First-principles data

Task: estimate the LDA (SIESTA, on a learned potential's structure, basis: double-ζ polarised) result for a Σ17(223) grain boundary in Cu with O in hole 1.
Answer: RA product 0.472 fΩ m²

Task: estimate the r²SCAN (our DFT code, on a learned potential's structure, mesh ang: 28, transmission mesh ang: 130) result for the Ru(10-12) GB.
Answer: RA product 0.541 fΩ m²

Q: What does LDA (SIESTA, on a learned potential's structure, single-ζ) give for the Cu Σ17(410) GB + one Cu vacancy (roomy site)?
A: The RA product is 0.264 fΩ m².

Q: What does r²SCAN (our DFT code, on a learned potential's structure) give for a Σ3(112) grain boundary in Mo with its roomy atom taken out, in a 2-fold cell?
A: The RA product is 0.899 fΩ m².